Simulation summary

## rutile SnO2 in P42/mnm, Cd on Sn's site, charge +1, spin 3/2, about C1 symmetry, nucleus: Sn with 6 O at 2.01 to 2.11 Å, 2.11 Å from the atom with the most spin, mean of 2 alike
HSE06 results
remark: the isotropic part lacks core polarization
isotropic component of the tin-119 hyperfine tensor: 85.6 MHz
A_dip(¹¹⁹Sn) (A∥ = A_iso + 2A_dip): 1.70 MHz